r2SCAN + harmonic transition-state theory gives oxygen vacancy (V_O) close to the interface between amorphous Al2O3 and amorphous InGaZn4O7 (0.4 Å into the amorphous Al2O3 from interface 2, total charge +2, reaction: H in the O vacancy + H on a nearby anion → the vacancy + H2) (remark: one path at one site in one model; an end point may not be fully relaxed; more than one step, with one saddle converged; only H's modes are counted; no tunnelling; not checked against measurements) a hydrogen/deuterium rate ratio of the forward reaction at 125 °C of 2.5, a hydrogen/deuterium rate ratio of the forward reaction at 400 °C of 1.8, a KIE (kH/kD) of the reverse reaction at 125 °C of 1.8 and a KIE (kH/kD) of the reverse reaction at 400 °C of 1.7.
r2SCAN on r2SCAN+rVV10 geometries predicts that an N atom (in N2O; bonded to N, and to C of the surface) of reacted N2O (turned into CH3N2O (with CH3 from the slab, on Si)) on CH3-functionalized α-cristobalite SiO2(101) with 4.9 Si–CH3 sites/nm² (coverage 0.61 per nm²) (remark: other products may be lower) has a ground-state Bader charge of N of -0.40 e.
DFT (LDA) gives a parallel bilayer of HfSe2 on ZrSe2 in AbC AbC stacking (sites lettered from the bottom, anions in capitals, strained to a common lattice) (remark: not checked against measurements; rough, as the gap is nearly or fully closed) a spacing of the atomic planes bounding the van der Waals gap of 2.828 Å, a Δφ (electrostatic potential in vacuum, above minus below) of 63.6 mV, an ω_shear (rigid layers) of 18.9 cm-1 and a rigid-layer LBM frequency of 35.5 cm-1.
r2SCAN-D4/SMD//B3LYP-D4 predicts that the aqueous reaction H3PO4 + S(GeH3)(GeH2OH) → P(O)(OH)2(OGeH2OH) + SH(GeH3) (undissociated molecules at 1 mol/L in pure water, no explicit solvent) (remark: checked against only a few measurements) has a reaction free energy at 25 °C of 4.1 kJ/mol.
DFT-r2SCAN predicts that the midpoint of the slip by 1/6[11-2] on (111) in a random fcc Cu0.5Au0.5 alloy (without segregation) (remark: not checked against measurements) has a GSFE of 107 mJ/m².
PBE0-D3(BJ) on a saddle from the learned potential OrbMol-v2 gives the gas-phase oxidative addition MoBr4 + SiH4 → MoH(SiH3)Br4 (remark: not checked against measurements; DFT didn't confirm this saddle) a singlet transition-state energy without ZPE relative to the free reactants of 84.6 kJ/mol.
r2SCAN+rVV10 predicts that single Zr atom on unsupported 1H-phase MoS2 monolayer with a Mo vacancy and three of the S atoms bonded to it also missing, cut from the upper face (remark: not checked against measurements; the atom falls into the opening, which then holds it; a hop in from further out wasn't calculated; leaving the opening costs more) has a top-to-bottom penetration barrier (Eb) from the as-landed adsorbed state of 0.00 eV and a penetration barrier from below, relative to the landing site of 0.00 eV.
optB88-vdW on rev-vdW-DF2 geometries predicts that an ordered monolayer of the phosphonic acid C12H27O3P (R-PO(OH)2 → RPO3* + H2, R = dodecyl) on bare (110)-oriented molybdenum surface (remark: not checked against measurements; a small difference, which magnifies errors) has a reaction energy per additional molecule as coverage goes from 3.58 to 4.09 nm⁻² (negative if favourable) of -4.0 eV and a reaction energy per additional molecule as coverage goes from 4.09 to 4.77 nm⁻² (negative if favourable) of -4.6 eV.